Simulation summary

| Crystal | Space group | System | Functional | Remark | Result |
|---|---|---|---|---|---|
| AlScYLaO6 | R3 | (0001) in-plane biaxial strain of +1.6% | MACE-MPA-0+D3(BJ) (machine-learned potential) | - | energy relative to the unstrained structure 7.411 meV/atom; half-trace of the in-plane stress tensor (compression negative) 6.203 GPa |
| Fe6TiGe4Si2 | P6/mmm | [1-100] axis strained uniaxially by +3% | DFT-r2SCAN | doubtful: this method may have relaxed the cell to another structure than the given one | energy relative to the unstrained structure 7.059 meV/atom; applied uniaxial stress (σ > 0 for tension) 5.554 GPa |
| V2MgO2F8 | C2/m | +2% biaxial (001) strain at constant perpendicular cell length | r2SCAN+D3(BJ) | - | energy relative to the unstrained structure 1.947 meV/atom; half-trace of the in-plane stress tensor (compression negative) 1.792 GPa |
| AgPd4Mo | Pmmm | (010) in-plane biaxial strain of +1.2% | PET-OMAD-S (machine-learned potential) | - | energy relative to the unstrained structure 2.977 meV/atom; half-trace of the in-plane stress tensor (compression negative) 2.609 GPa |